Calculated properties

HISS run on ordered GaP0.6Sb0.4 [R3m] finished: theoretical bandgap = 0.65 eV